Calculated properties

r²SCAN+rVV10 run on C12H6Br2Cu2FeN8 in C2/c, no. 15 finished: formation energy = 0.13 eV per atom
r²SCAN+rVV10 run on C7H6AuCl3N2 in Cc, no. 9 finished: mean Bader charge (Au) = 0.87 e, mean Bader charge (C) = 0.19 e, mean Bader charge (N) = -1.21 e, mean Bader charge (H) = 0.24 e, mean Bader charge (Cl) = -0.41 e
r²SCAN run on YAgAs2 in Pnma finished: plasma frequency = 2.43 eV, rms Fermi velocity = 6.29 ×10⁵ m/s, resistivity times mean free path = 57.7 ×10⁻¹⁶ Ω m², lowest plasma frequency = 0.72 eV, highest plasma frequency = 3.49 eV, resistivity times mean free path along best axis = 30.5 ×10⁻¹⁶ Ω m²
r²SCAN shifted to the HSE06 gap with spin–orbit coupling run on Ba2Pb in Pnma, no. 62 finished: refractive index at 589 nm (along a) = 3.06, refractive index at 589 nm (along b) = 3.34, refractive index at 589 nm (along c) = 3.24
r²SCAN+rVV10 run on Br8CsHgIn2 in R-3, no. 148 finished: sizes of spin moments (with spin-orbit coupling, Hg) = 0.37 μB
r²SCAN run on AlYZn in P63/mmc, no. 194 finished: states at the Fermi level = 0.57 per eV per atom
HSE06 run on HfZrPt2Sn2 in Pm finished: calculated band gap = 1.25 eV
r²SCAN run on BiPdSe in P3m1, no. 156 finished: resistivity times mean free path along worst axis = 19.6 ×10⁻¹⁶ Ω m²
r²SCAN run on LaSc2Se4Y in P2/m, no. 10 finished: interband ε2 (0.5 eV) = 22, interband ε2 (0.75 eV) = 6.5, interband ε2 (1 eV) = 3.8, interband ε2 (1.25 eV) = 3.2, interband ε2 (1.5 eV) = 2.9, interband ε2 (2 eV) = 2.6
r²SCAN run on IrSnTa6 in Pm-3, no. 200 finished: reflectance (450 nm) = 56 %, reflectance (550 nm) = 65 %, reflectance (633 nm) = 67 %, reflectance (650 nm) = 66 %
r²SCAN run on Ir6RuW in P4/mmm, no. 123, Mössbauer hyperfine parameters of 99Ru finished: isomer shift against Ru metal (Ru) = -0.25 mm/s, quadrupole coupling (Ru) = 0.10 mm/s, field gradient Vzz (Ru) = 1.30 ×10²¹ V/m², field gradient's asymmetry (Ru) = 0.00
r²SCAN run on Ca2Ga4Pd3Si in P-4m2, no. 115 finished: resistivity times mean free path along worst axis = 41.3 ×10⁻¹⁶ Ω m²
r²SCAN run on TiPd8Al2 in C2/m finished: calculated band gap = 0.00 eV
r²SCAN run on Ba2EuNbO6 in Fm-3m, no. 225 finished: calculated least direct gap = 0.79 eV
r²SCAN run on MgNb3O12Sr4 in Im-3m, no. 229 (remark: metallic, and in good metals electrons carry most of the heat) finished: bulk over shear modulus = 1.76, longitudinal sound speed = 7.28 km/s, transverse sound speed = 4.14 km/s, mean sound speed = 4.60 km/s, Debye temperature = 584 K, minimum lattice thermal conductivity = 1.6 W/(m K)
r²SCAN+rVV10 run on Br5Cs3I2Tl2 in I4/mmm, no. 139 finished: plasma frequency = 2.04 eV, rms Fermi velocity = 5.48 ×10⁵ m/s, resistivity times mean free path = 68.4 ×10⁻¹⁶ Ω m², lowest plasma frequency = 0.07 eV, highest plasma frequency = 2.50 eV, resistivity times mean free path along best axis = 45.6 ×10⁻¹⁶ Ω m²